Simulation summary

| Crystal | Symmetry | Theory | Result |
|---|---|---|---|
| VMn2 | No. 139 | DFT-r2SCAN | rigidity modulus 76 GPa; E 179 GPa |
| ScMoSbO6 | No. 18 | r2SCAN+rVV10 | enthalpy of formation -2.4 eV per atom |
| Hf2NbFe | No. 164 | DFT-r2SCAN | D_calc 11.52 g/cm³; energy relative to competing phases 44 meV atom⁻¹; cohesive energy of the solid 6.01 eV per atom; DOS at E_F 0.74 per eV per atom |
| Co2MnSiO6 | P21/c | r2SCAN+U | cell volume per atom 10 Å3/atom |